1. 4H-SiC in P63mc, Al_i, 4H host, 1×10²⁰ defects per cm³ in charge state +3, scattering by free electrons and holes omitted: r2SCAN + T-matrix and Boltzmann transport (remark: this method missed its lab check on dopants that give free carriers; the defect's scattering is probably a little low) defect contribution to the mean phonon scattering rate at 2 THz 0.12 ns⁻¹, defect contribution to the mean phonon scattering rate at 3 THz 0.63 ns⁻¹, defect contribution to the mean phonon scattering rate at 4 THz 2.2 ns⁻¹, defect contribution to the mean phonon scattering rate at 6 THz 18 ns⁻¹, defect contribution to the mean phonon scattering rate at 8 THz 130 ns⁻¹, defect contribution to the mean phonon scattering rate at 12 THz 200 ns⁻¹